Computed values

DFT (r2SCAN) gives C4H14Cl2CoN2O6 (P21/c) a largest spin moment on one atom of 2.645 μB. DFT (LDA) predicts that C3Ti2Zr2 (C2/m) (+1.5% [001]/[010] shear strain) has a density of states within about 0.2 eV of the Fermi level of 0.457 states/eV per atom. MACE-MPA-0 (machine-learned potential) predicts that MgBeZn2Se4 (I-42m) (remark: without LO-TO splitting) has a highest zone-center phonon frequency of 451 cm⁻¹. BEEF-vdW predicts that Al4MgRh5 (P4/mmm) has a density of states within about 0.2 eV of the Fermi level of 0.185 states/eV per atom. r²SCAN+rVV10 predicts that Al2NbRh2W (Imm2) (remark: doubtful: it includes the strain energy of another functional's geometry) has a formation energy of -0.4 eV per atom. GFN1-xTB (tight binding) predicts that Nb2WMoSe8 (Pmm2) has a volume of 19 Å³ per atom. hybrid DFT (HSE06) predicts that Al5RuU (P4/mmm) (remark: not the ground state) has a calculated band gap of 0.0 eV. WC predicts that AlCuFe (P4/nmm) (magnetic configuration: parallel) has a net magnetic moment of 0.7 μB per atom. HSEsol predicts that NbCoCu4 (F-43m) (+3% biaxial strain in the (001) plane, other dimensions held) has a calculated band gap of 0.0 eV. DFT (r2SCAN) gives Ga2VZn (I-4m2) (+2.4% uniaxial deformation along [001]) a mean transverse strain of -0.355 %. hybrid DFT (HSE06) predicts that In2Ir2MgNiZr3 (Amm2) has a volume of 18 Å³ per atom. DFT (r2SCAN) gives AlGaIn2Zr4 (Cmmm) a longest distance from Zr to its first shell of neighbours of 3.102 Å. DFT (LDA) gives Mg4SSe2Te (C222) (-0.8% uniaxial deformation along [001]) a calculated smallest direct gap of 2.267 eV. rSCAN gives Pb2SSe (P4/mmm) a volume of 28 Å³ per atom. HSE06+D3(BJ) predicts that Hf2TiSe6 (C2/m) has a calculated smallest direct gap of 0.728 eV. PET-OMat-S (machine-learned potential) predicts that AlNbPd2 (P4/mmm) has a volume of 15 Å³ per atom. SevenNet-0 (machine-learned potential) gives Co5Hf6Mo (Immm) a formation energy of -0.4 eV per atom. DFT (r2SCAN) gives Li6UO6 (hexalithium uranate) (R-3m) ((0001)-plane biaxial strain: +2%) a lowest optical phonon at the zone centre (negative if imaginary) of 73.44 cm⁻¹, a mean electronic relative permittivity of 3.027, a long-wavelength refractive index (mean over directions) of 1.740 and a birefringence (extraordinary less ordinary index) of -0.076. DFT (r2SCAN) gives Al10Au3Cu2Pt (Amm2) a volume of 15 Å³ per atom. M06-2X predicts that Hf4ZrTiN4O6 (Cm) (at 6 GPa) has a calculated band gap of 6.4 eV. DFT (PBEsol) gives AsSeF (P63mc) an elastic constant C13 of 11.67 GPa, an elastic constant C33 of 17.61 GPa, an elastic constant C44 of 5.18 GPa and a Poisson's ratio (Hill average) of 0.259. rev-vdW-DF2 predicts that S2Se6Sn3V (P3m1) has a formation energy of -0.4 eV per atom. DFT (r2SCAN) gives Rh2Mg2Sn (P-3m1) a volume of 18 Å³ per atom. DFT (PBEsol) predicts that D024 Pt3Ti ((10-10)-plane biaxial strain: +1.5%) has a density of states within about 0.4 eV of the Fermi level of 0.556 states/eV per atom, an energy relative to the unstrained cell of 9.066 meV/atom and a mean in-plane stress, positive in tension of 6.590 GPa.